compound & symmetry & case & theory & remark & result \\
\hline
wurtzite ZnO with Na on 4.17% of the cation sites and Al on 4.17% of the cation sites & - & stress-free, one quasi-random Zn44Na2Al2O48 cell, single domain & r²SCAN+rVV10 & not checked against measurements & piezoelectric constant e33 1.30 C/m²; piezoelectric constant e31 -0.64 C/m²; piezoelectric constant e15 -0.51 C/m²; piezoelectric constant e31,f of a clamped film -1.33 C/m² \\
pristine Ru(0001) & - & tetrakis(dimethylamido)hafnium adsorbed on a full inhibitor layer of (dimethylamino)trimethylsilane (bound by SiMe3(NMe2) → SiC5H14N* + ½ H2; 1.9 per nm²), less one molecule per cell,, 1.57 nm² of surface per supercell & r²SCAN+rVV10 & - & shortest distance from the molecule's Hf to the surface's Ru 2.87 Å; height of the precursor's Hf above the undisturbed layer's top heavy atom -2.1 Å; net Bader charge of the adsorbed molecule 0.02 e \\
attack of HF(aq) that breaks the Si–N bond of Si(NH2)2F-NHSiH3 (a cluster representing silicon nitride) & - & associative alternative to the lowest reaction path identified, at 1 M etchant with 4 more explicit waters & LC-ωPBE-D3(BJ)/SMD//B3LYP-D4 & this method missed its lab check; ωB97M-V's Si-N barriers are far below those from measured etch rates & Gibbs energy barrier at 25 °C (largest rise from the reactants or any minimum reached first) 69.3 kJ/mol \\
Ag–Lu pair (neutral atoms, isolated) & - & in the lowest electronic state located & scalar-relativistic r²SCAN & - & highest occupied orbital energy (0.4 Å apart) -3.18 eV; highest occupied orbital energy (0.45 Å apart) -3.87 eV; highest occupied orbital energy (0.5 Å apart) -3.72 eV; highest occupied orbital energy (0.6 Å apart) -2.86 eV; highest occupied orbital energy (0.7 Å apart) -3.77 eV; highest occupied orbital energy (0.8 Å apart) -4.32 eV \\
a single W adatom on monolayer WSe2 & - & - & rev-vdW-DF2 & the same calculation in r2SCAN+rVV10 missed its lab check on metal adatoms; the adatom is metastable, as it's lower once it enters or rearranges the surface & adsorption energy from the free atom (negative if bound) -1.332 eV \\
amorphous InGaZnO4 & - & O atom (bonded to 3 In; 3.21 Å from the defect) at interstitial H (charge -1; as H on metal; nearest metals Zn at 1.6 Å, Ga at 1.8 Å, Ga at 2.7 Å, In at 3.1 Å and Ga at 3.3 Å) & HSE06 on r²SCAN geometries & such values missed their lab check; a learned potential made the glass; usually not the lowest form at this charge & quadrupole coupling C_Q of ¹⁷O 5.96 MHz \\
gaseous HfCpBr & - & name: bromo(cyclopentadienyl)hafnium & r²SCAN-D4//ωB97X-D3(BJ) & not checked against measurements; a ground state's spin is unsure & vertical ionization energy 6.79 eV; adiabatic ionization energy 6.40 eV; vertical electron affinity 0.70 eV; adiabatic electron affinity 0.72 eV \\
zinc-blende indium monophosphide & - & O interstitial, optimal growth conditions for doping, O at -3.27 eV on a chemical-potential scale where the pure element is 0 & r²SCAN+rVV10 with HSE06 band edges & a lower state may be missing; not checked against measurements & formation energy with Fermi level at valence band top (charge 0) 1.99 eV; formation energy with Fermi level at valence band top (charge -2) 5.32 eV; formation energy with Fermi level in mid gap 1.99 eV \\
bare Ge(001)-2×1 surface & - & reaction N (adatom) + Ge (top layer) → N (top layer) + Ge (adatom) (an adatom's exchange into the top layer), slab model with a 2.56 nm² lateral cell & HSE06-D3(BJ)//r²SCAN+rVV10 & not checked against measurements & activation barrier (from an intermediate) 0.52 eV; reverse barrier (from an intermediate) 0.40 eV; overall barrier (largest rise from any state to a later one) 0.52 eV \\
Cu (copper) & Fm-3m, #225 & adsorbed H* on the (100) facet, surface: vicinal (9 -1 1) (no reconstruction), step-edge direction: [011], terrace width: 11.4 Å, coverage: 1 H per 7.6 Å of step, adsorption site: step, coordination: 2 Cu (step edge) + 1 Cu (step foot) & PBEsol & - & height above the unrelaxed step edge 0.12 Å; offset from the unrelaxed step edge towards the lower terrace 1.06 Å; shortest H-Cu distance 1.70 Å \\
CNH2* dissociation to CNH* and H* on C54-phase TiSi2(131) with mixed Si/Ti termination (indexed with a < b < c) & - & - & harmonic transition-state theory on rev-vdW-DF2 & this method missed its lab check on barriers & log10 of the forward rate constant in s⁻¹ (200 °C) 1.7; log10 of the forward rate constant in s⁻¹ (300 °C) 3.7; log10 of the forward rate constant in s⁻¹ (400 °C) 5.2; log10 of the backward rate constant in s⁻¹ (300 °C, per site at unit coverages) 3.9 \\
a free-standing (100) film of 12 cation layers cut from polar orthorhombic (Pca21) HfO2 & - & polar axis c, bare & r²SCAN+rVV10 & not checked against measurements & mean bond length of O bound to 2 cations (at the surface) 2.01 Å; mean Bader charge of O bound to 2 cations (at the surface) -1.27 e; mean bond length of O bound to 3 cations (at the surface) 2.07 Å; mean Bader charge of O bound to 3 cations (at the surface) -1.30 e; mean bond length of O bound to 4 cations (at the surface) 2.22 Å; mean Bader charge of O bound to 4 cations (at the surface) -1.34 e \\
3C-carborundum & F-43m, #216 & H interstitial, 3C polytype, charge +1, Cs symmetry, local vibrational mode: the highest of 2, mainly a stretch of C-H & RPBE at r²SCAN's lattice & - & harmonic wavenumber 2678 cm-1 \\
lanthanum-doped wurtzite AlN (33.3% of cation sites) & - & (0001) thin film under -1% biaxial strain, one quasirandom Al32La16N48 supercell & r²SCAN+rVV10 & - & effective coordination number of Al 3.9; mean bond length of Al 1.924 Å; effective coordination number of La 4.0; mean bond length of La 2.366 Å; effective coordination number of N 3.0; mean bond length of N 1.948 Å \\
[TiOF3(OH)]²⁻ anion in water & - & distorted square pyramid, spin multiplicity 1 & ωB97M-V/SMD//B3LYP-D4 with no outer waters & - & lowest Wiberg bond order from Ti to F 0.53; highest Wiberg bond order from Ti to F 0.54; Wiberg bond order from Ti to oxo 1.67; Wiberg bond order from Ti to hydroxide 0.62 \\
Al3Ta (tantalum trialuminide) & I4/mmm, #139 & (103) face, outer planes as cut: Al/Al/Al/Ta at depths of 0.0/0.6/1.1/1.7 Å, axes: 3.8 × 3.8 × 8.6 Å & rev-vdW-DF2 & not checked against measurements & surface energy (at mid-range chemical potentials) 1.76 J/m2; surface energy (Al-poor limit) 1.92 J/m2; surface energy (Al-rich limit) 1.60 J/m2 \\
gas-phase reaction Ti(NiPr2)(OMe)3 → Ti(NHiPr)(OMe)3 + propene & - & - & transition-state theory on CCSD(T)//PBE0-D3(BJ) & not checked against measurements & log10 of the high-pressure rate constant in s⁻¹ (200 °C) -18.6; log10 of the high-pressure rate constant in s⁻¹ (300 °C) -13.1; log10 of the high-pressure rate constant in s⁻¹ (400 °C) -9.2 \\
aqueous cleavage of the Si-F bond of Si(SiH3)3-F (a cluster model of silicon after a halogen's etch) by HO2⁻ (keeping its O-O bond) & - & 3 extra explicit H2O, [etchant] = 1 M, associative pathway & ωB97M-V/C-PCM//B3LYP-D4 & this method missed its lab check; the change with temperature is unreliable & log10 of the Eyring rate per bond in s⁻¹ (80 °C, 1 mol/L of etchant) 5.8 \\
amorphous In-Ga-Zn oxide (In:Ga:Zn = 2:1:2) & - & O atom (bonded to 2 In, 1 Ga and 1 Zn at 1.86 to 2.49 Å), defect-free, quenched sample 3 & r²SCAN with semicore states & such values missed their lab check; a learned potential made the glass & quadrupole coupling C_Q of ¹⁷O 3.04 MHz \\
AlI2/γ-TiAl(110) (Al-terminated) & - & - & r²SCAN+rVV10//rev-vdW-DF2 & the same calculation in rev-vdW-DF2 missed its lab check; the slab's lower magnetic state isn't used & formation energy (against Al(s), HI(g) and H2(g)) -3.80 eV \\
gas-phase reaction AlH2(iPr-amd) → AlH(CH3CH(CH3)NC(CH2)NCH(CH3)CH3) + H2 & - & iPr-amd: N,N'-diisopropylacetamidinate & RPBE//PBE0-D3(BJ) & not checked against measurements & reaction enthalpy at 298 K 143.5 kJ/mol \\
amorphous multicomponent oxide with In, Ga and Zn cations in a mole ratio of 1:3:6 & - & In atom (bonded to 5 O; 3.66 Å from the defect) at an O vacancy (charge 0; the missing O was bonded to 1 In, 1 Ga and 1 Zn; nearest metals Ga at 1.7 Å, In at 1.8 Å, Zn at 2.5 Å, Zn at 3.3 Å and Zn at 3.5 Å) & r2SCAN & not checked against measurements; a learned potential made the glass; with the core hole its sign may differ & initial-state In 1s binding-energy shift (relative to its element's mean in the defect-free film) -0.12 eV; initial-state In 1s binding-energy shift (relative to the same atom without the defect) 0.10 eV \\
the reaction CCHCHCHCHC* → CCHCHCHCC* + H* on Si-terminated TiSi(210) (axes b < c < a) & - & - & optB88-vdW//rev-vdW-DF2 & the same calculation in rev-vdW-DF2 missed its lab check & activation barrier from the adsorbed reactant 1.41 eV \\
gaseous AlEtCl2 & - & name: dichloro(ethyl)aluminium & ωB97M-V//ωB97X-D3(BJ) & - & Al 3p share of the extra electron's orbital in the relaxed anion 42 %; Al 3s share of the extra electron's orbital in the relaxed anion 27 %; Cl 3p share of the extra electron's orbital in the relaxed anion 12 %; C 2p share of the extra electron's orbital in the relaxed anion 7 %; share of the extra electron's orbital in the relaxed anion that lies outside the free atoms' occupied shells 9 %; root-mean-square radius of the extra electron's orbital in the relaxed anion 2.1 Å \\
amorphous Al2O3 with 7.2×10¹⁴ OH/cm² & - & reaction PH3 → PH2* + H* (with the H going to the surface's O), 1.11 nm² of surface per supercell & rev-vdW-DF2//r²SCAN+rVV10 & not checked against measurements; one patch of a glass that a learned potential made; other bonds change too; the slab has a lower form & reaction energy (from the separated reactants to the adsorbed products) 0.12 eV \\
the reaction Rh(acac)(cod)* + H* → Rh(cod)* + Hacac* on Rh(111) precovered with 10.2 H per nm² & - & 1.57 nm² cell, Hacac: acetylacetone (enol), acac: acetylacetonate, cod: 1,5-cyclooctadiene & RPBE//rev-vdW-DF2 & the barrier may be too low, as DFT didn't follow the whole path; DFT didn't follow the whole path & activation barrier from the separately adsorbed reactants 1.13 eV \\
amorphous multicomponent oxide with In, Ga and Zn cations in a mole ratio of 2:1:3 & - & O atom (bonded to 2 In and 1 Zn; 3.17 Å from the defect) at an O vacancy (charge +2; the missing O was bonded to 2 In and 2 Zn; nearest metals Zn at 2.5 Å, Zn at 2.5 Å, In at 2.5 Å, In at 3.0 Å and Zn at 3.1 Å) & r2SCAN & such values missed their lab check; a learned potential made the glass & quadrupole coupling C_Q of ¹⁷O -5.25 MHz; field-gradient asymmetry η 0.43 \\
Si–Si bond oxidation by H2O2 in the presence of HCl in water (Si(SiH3)(OH)2-SiH3 cluster model of Si) & - & extra explicit H2O: 3, etchant: 1 M and preassociated, oxidation: multistep & LC-ωPBE-D3(BJ)/SMD//B3LYP-D4 & this method missed its lab check & Gibbs energy barrier at 25 °C (largest rise from the reactants or any minimum reached first) 106.7 kJ/mol; log10 of the Eyring rate per bond in s⁻¹ (25 °C, 1 mol/L of preassociated etchant) -5.9 \\
TaN & P-6m2 & WC-type structure, in compression along [0001], other stresses relaxed & r2SCAN & past the first instability in r2SCAN & transverse strain (perpendicular to the load and to [2-1-10], at 22% compressive strain) 6.2 %; transverse strain (perpendicular to the load and to [2-1-10], at 24% compressive strain) 7.3 %; transverse strain (perpendicular to the load and to [2-1-10], at 25% compressive strain) 8.6 %; transverse strain (perpendicular to the load and to [2-1-10], at 25.5% compressive strain) 9.5 %; transverse strain (perpendicular to the load and to [2-1-10], at 26% compressive strain) 11.0 % \\
bixbyite In2O3 & Ia-3 & vacancy of O next to a vacancy of O, net spin 1 μB at charge +3 and 0 μB at charge +2, in a metastable form at charge +3 & HISS & one charge is never the lowest (negative U); the pair isn't bound at some charges; such values missed their lab check & vertical emission energy if radiative (electron capture at charge +3) 0.95 eV; vertical photoionization energy (electron release from charge +2) 2.51 eV \\
the reaction MoOCl4(g) + 2 Si2Cl6(g) + 5 H2(g) → MoSi2(s) + SiCl4(g) + SiCl3OH(g) + 9 HCl(g) & - & - & ωB97M(2) with measured sublimation enthalpies and rev-vdW-DF2's formation energy of the solid & the same calculation in ωB97M-V missed its lab check & reaction enthalpy at 298 K 0.45 eV \\
a free-standing (001) film of 3 cation layers cut from anatase (I41/amd) TiO2 & - & bare & r²SCAN+rVV10 & not checked against measurements & effective coordination number in cation layer 1 (counted from the surface, mean of both faces) 4.2; effective coordination number in cation layer 2 (counted from the surface, mean of both faces) 6.0 \\